Calculated properties

Compound  Space group  Case  Functional  Remark  EA [eV]
monoclinic CdSn5O6  Pm, monoclinic  two-dimensional structure, 2 ML  PBE+D3(BJ)  doubtful  3.40
tetragonal YTaO4  I-4m2, tetragonal  (100) face, film thickness 4.0 Å  HSE06  -  2.21